Simulation summary

Crystal & System & Theory & Remark & Result \\
\hline
near-interfacial V_O defect with one H atom added, a-HfO$_2$ on a-Al$_2$O$_3$ & 5.5 Å into the amorphous HfO2 from interface 1 & TASK & one site in one model; a metastable level in HSE06; the passivant doesn't stay bonded at the defect; includes a wider rearrangement of the stack; an unsure charge correction; its depth differs with its charge; the same calculation in HSE06 missed its lab check & (+3/+2) charge transition level above the VBM of amorphous HfO$_2$ 4.16 eV \\
V_O near the a-HfO$_2$/a-SiO$_2$ interface, model 2 & 0.3 Å into the amorphous HfO2 from interface 1 & TASK & one site in one model; a metastable level in HSE06; the same calculation in HSE06 missed its lab check & (+1/0) charge transition level above the VBM of amorphous HfO$_2$ 2.32 eV \\